Calculated properties

1. amorphous InGaZnO4 of low density (4.75 g/cm³), Ga atom (bonded to 4 O; 3.24 Å from the defect) at an O vacancy (charge 0; the missing O was bonded to 3 In; nearest metals In at 1.8 Å, In at 1.9 Å, In at 2.3 Å, Ga at 3.2 Å and Zn at 3.6 Å): HSE06 on r²SCAN geometries (remark: such values missed their lab check; a learned potential made the glass) C_Q (e²qQ/h) of ⁷¹Ga 19.3 MHz
2. amorphous In-Ga-Zn oxide (In:Ga:Zn = 4:2:3), Ga atom (bonded to 4 O at 1.82 to 1.88 Å), defect-free, quenched sample 4: r²SCAN with semicore states (remark: such values missed their lab check; a learned potential made the glass) C_Q (e²qQ/h) of ⁷¹Ga -15.6 MHz
3. glassy Ga2O3, Ga atom (neighbours O at 1.85, 1.89, 1.91 and 2.28 Å; H at 1.59 Å; nearest metal Ga at 2.91 Å; 1.59 Å from the defect) at an O vacancy holding one H (charge +1; as H on metal; the missing O was bonded to 3 Ga; nearest metals Ga at 1.8 Å, Ga at 2.0 Å, Ga at 2.3 Å, Ga at 3.1 Å and Ga at 3.2 Å): HSE06 on r²SCAN geometries (remark: such values missed their lab check; a learned potential made the glass) C_Q (e²qQ/h) of ⁷¹Ga -20.0 MHz, ηQ 0.19
4. amorphous InGaO_x (In/Ga = 1/5), Ga atom (bonded to 6 O at 1.91 to 2.24 Å), defect-free, melt-quenched sample 2: HSE06 on r²SCAN geometries (remark: such values missed their lab check; a learned potential made the glass) C_Q (e²qQ/h) of ⁷¹Ga -12.0 MHz
5. amorphous In-Ga-Zn oxide (In:Ga:Zn = 3:1:2), Ga atom (bonded to 4 O; 3.48 Å from the defect) at interstitial H (charge +1; as a hydroxyl; nearest metals Zn at 2.3 Å, Zn at 2.4 Å, In at 2.6 Å, In at 2.6 Å and In at 2.8 Å): LAK on r²SCAN geometries (remark: such values missed their lab check; a learned potential made the glass) C_Q (e²qQ/h) of ⁷¹Ga 17.3 MHz
6. amorphous Ga-Zn oxide (Ga:Zn = 5:1), Ga atom (bonded to 4 O at 1.82 to 1.86 Å) (the higher in coupling of 2 such), defect-free, quenched sample 2: LAK on r²SCAN geometries (remark: such values missed their lab check; a learned potential made the glass) C_Q (e²qQ/h) of ⁷¹Ga 14.0 MHz
7. amorphous GaZnO_x (Ga/Zn = 1/5), Ga atom (bonded to 4 O at 1.78 to 1.88 Å), defect-free, melt-quenched sample 1: r²SCAN with semicore states (remark: such values missed their lab check; a learned potential made the glass) C_Q (e²qQ/h) of ⁷¹Ga -22.6 MHz
8. amorphous InGaZnO_x (In/Ga/Zn molar ratio 1/1/2), Ga atom (bonded to 4 O; 2.60 Å from the defect) at interstitial H (charge -1; as a hydroxyl; nearest metals Zn at 2.6 Å, Zn at 2.6 Å, Ga at 2.6 Å, Ga at 2.6 Å and In at 2.9 Å): HSE06 on r²SCAN geometries (remark: such values missed their lab check; a learned potential made the glass; metals trap two of the electrons, and in HSE06 such forms are almost never as stable as charge +1; includes a lasting rearrangement of the glass) C_Q (e²qQ/h) of ⁷¹Ga 20.4 MHz